Crystal & Symmetry & System & Functional & Result \\
\hline
Zr3O & R-3c & +0.5% uniaxial strain along [0001] & DFT-PBE & mean transverse strain -0.146 % \\
SnZrBa2O6 & P4/mmm & - & DFT-PBEsol & lattice constant a 4.175 Å; lattice constant c 8.278 Å; density 6.682 g/cm³; mean distance to the nearest neighbour 2.243 Å; shortest distance from Zr to its first shell of neighbours 2.087 Å; longest distance from Zr to its first shell of neighbours 2.088 Å \\
NbRu4CrN6 & P-3m1 & - & PET-OMat-S (machine-learned potential) & lowest optical phonon at the zone centre (negative if imaginary) -206.7 cm⁻¹ \\
SbNbP2Cl2 & P-6m2 & - & PBE+D3(BJ) & density of states within about 0.2 eV of the Fermi level 0.458 states/eV per atom \\